| Compound | Case | Theory | Remark | Diffusivity of surface scattering, 1 - p (0 if perfectly specular) | Surface-scattering contribution to the resistivity–thickness product per surface, thick-film limit, averaged over current directions [μΩ cm nm] | (ρ − ρ_bulk)·d per surface of a thick film, current parallel to [001] [μΩ cm nm] | (ρ − ρ_bulk)·d per surface of a thick film, current parallel to [1-10] [μΩ cm nm] | 1 - p, unrelaxed (0 for a specular surface) | Surface-scattering contribution to the resistivity–thickness product per surface, thick-film limit, for fully diffuse scattering (p = 0) [μΩ cm nm] |
|---|---|---|---|---|---|---|---|---|---|
| flat, clean (110) facet of CsCl-structured RhAl | 100 Å² surface cell | PBEsol + Boltzmann transport | the same calculation in r2SCAN missed its lab check on pure metals | 0.102 | 2.83 | 1.80 | 3.82 | 0.098 | 27.70 |